DFT results

iron(II) sulfate (FeSO4) (C2/c) by WC → largest atomic spin magnetic moment 3.496 μ_B; vs experimental value: FeSO4 (orthorhombic, Cmcm): ordered moment 4.1 μB (for Fe, 4.2 K)
AlIn3S4 (Cc) by r²SCAN (remark: doubtful: it includes the strain energy of another functional's geometry) → heat of formation -0.77 eV per atom
cesium hexafluoroosmate(V) (CsOsF6) (R-3m), -0.5% axial strain in the [1-100] direction by HSE06 → theoretical band gap E_g 3.65 eV
Zr3W2 (I4/mmm), -1.6% axial strain in the [001] direction by r²SCAN → D(E) averaged from about 0.2 eV below to about 0.2 eV above E_F 1.392 states/eV per atom, elastic strain energy 1.083 meV per atom, axial stress under uniaxial loading (tensile positive) -1.013 GPa
C24H18N6 (P-1) by optB86b-vdW → theoretical minimum direct band gap 0.236 eV
ZrTaSnS6 (Cm), +1% (001) biaxial strain by r2SCAN+D3(BJ) → longest Sn–neighbour distance in the first coordination sphere 2.628 angstrom, lattice strain perpendicular to the (001) planes -0.740 %
CaTeSe2 (P4mm) by LDA → volume per atom 25.5 Å^3/atom
PbGe9 (I-4m2), +1% equibiaxial strain in (100), other strain components zero by LDA → theoretical band gap E_g 0.00 eV